Computed values

We ran dielectric-dependent r2SCAN hybrid on r2SCAN geometries on Ge substituting for Si at the 90° Si-core basal Shockley partial in SiC (space group P6$_{3}$mc) (4H polytype, Burgers vector 1/3⟨1-100⟩, line along ⟨11-20⟩, glide plane (0001), core structure: glide set, with the single-period reconstruction, one defect per 12.3 Å of line) (remark: the same calculation in r2SCAN missed its lab check in Si) and found that its binding energy to the dislocation (positive if they attract, charge 0) is 0.32 eV. When substitutional Mn on the Ga site at the Ga core of the undissociated 60° dislocation in GaAs (space group F-43m) (Burgers vector 1/2⟨110⟩, line along ⟨110⟩, glide plane (111), core structure: glide set, with a 5/7 ring and a single period, one defect per 16.0 Å of line) is calculated with HSE06 on r2SCAN geometries (remark: the same calculation in r2SCAN missed its lab check in Si; includes the potential of a charged line, which depends on the cell), the binding energy to the dislocation (positive if they attract, charge -1) is 0.64 eV. When Zr interstitial at the perfect 60° dislocation in Si (space group Fd-3m) (Burgers vector 1/2⟨110⟩, line along ⟨110⟩, glide plane (111), core structure: glide set, with a 5/7 ring and its core atoms paired along the line, one defect per 15.4 Å of line) is calculated with DFT-r2SCAN (remark: this method missed its lab check; the clean dislocation would itself be charged), the binding energy to the dislocation (positive if they attract, charge +1) is 1.53 eV. We ran HSE06 on r2SCAN geometries on phosphorus on the antimony sublattice at the Ga-core 30° Shockley partial dislocation in GaSb (space group F-43m) (Burgers vector 1/6⟨112⟩, line along ⟨110⟩, glide plane (111), core structure: glide set, with its core atoms paired along the line, one defect per 17.3 Å of line) (remark: the same calculation in r2SCAN missed its lab check in Si; an electronic state is unsure) and found that its binding energy to the dislocation (positive if they attract, Fermi level 0.1 eV above the valence band) is 0.20 eV and its binding energy to the dislocation (positive if they attract, Fermi level 0.69 eV above the valence band) is 0.20 eV. When iron on the zinc sublattice at the Se-core 30° Shockley partial dislocation in ZnSe (space group F-43m) (b = 1/6⟨112⟩, ξ ∥ ⟨110⟩, slip plane (111), lowest-energy core configuration found, one defect every 16.0 Å along the line) is calculated with HSE06 on r2SCAN geometries (remark: the same calculation in r2SCAN missed its lab check in Si), the binding energy to the dislocation (positive if they attract, charge 0) is 0.14 eV and the binding energy to the dislocation (positive if they attract, charge +1) is 0.85 eV. We ran DFT-r2SCAN on Te substituting for P at the P core of a 30° Shockley partial in InP (space group F-43m) (Burgers vector 1/6⟨112⟩, line along ⟨110⟩, glide plane (111), core structure: glide set, with its core atoms paired along the line, one defect per 16.7 Å of line) (remark: this method missed its lab check in Si; includes the potential of a charged line, which depends on the cell) and found that its binding energy to the dislocation (positive if they attract, charge +1) is 0.10 eV. When Zn on Al's site at the Al core of the 30° Shockley partial in AlP (space group F-43m) (Burgers vector 1/6⟨112⟩, line along ⟨110⟩, glide plane (111), core structure: glide set, with its core atoms paired along the line, one defect per 15.5 Å of line) is calculated with DFT-r2SCAN (remark: this method missed its lab check in Si; includes the potential of a charged line, which depends on the cell), the binding energy to the dislocation (positive if they attract, Fermi level 55% of the way up the gap, charge +1 at the core and -1 in the bulk) is 1.10 eV and the binding energy to the dislocation (positive if they attract, charge -1) is -0.04 eV. We ran DFT-r2SCAN on interstitial H at the perfect screw dislocation in BN (space group F-43m) (Burgers vector 1/2⟨110⟩, line along ⟨110⟩, lowest core structure found, one defect per 10.2 Å of line) (remark: this method missed its lab check in Si) and found that its binding energy to the dislocation (positive if they attract, charge +1) is 2.88 eV, its binding energy to the dislocation (positive if they attract, charge 0) is 3.78 eV and its binding energy to the dislocation (positive if they attract, charge -1) is 4.39 eV.